crystal & symmetry & case & method & result \\
\hline
SrLaCuPtO6 & R3 & - & r2SCAN meta-GGA & volumetric mass density 7.93 g cm⁻³; E_coh 5.19 eV per atom \\
Cd2NiO2(BO3) & Pbam & - & r2SCAN+U & calculated min. direct gap 0.43 eV \\
Ta4PdSi & P4/mcc & ISPIN = 1 & r2SCAN meta-GGA & bulk modulus B 224 GPa \\
Hf2TiO6 & P2_1/c & - & HSE06 hybrid DFT & calculated energy band gap 4.93 eV \\